Calculated properties

Calculations on formation of cyclo[CCCHCH(O)CHCH]* and H* from cyclo[CCHCHCH(O)CHCH]* on the Ir(100) facet with harmonic transition-state theory on optB88-vdW//rev-vdW-DF2 (remark: the same calculation in rev-vdW-DF2 missed its lab check on barriers) yield a log10 of the forward rate coefficient in s⁻¹ at 200 °C of 8.0, a log10 of the forward rate coefficient in s⁻¹ at 300 °C of 9.0, a log10 of the forward rate coefficient in s⁻¹ at 400 °C of 9.6 and a log10(k$_{rev}$/s⁻¹) at 300 °C, per site at unit coverages of 7.7.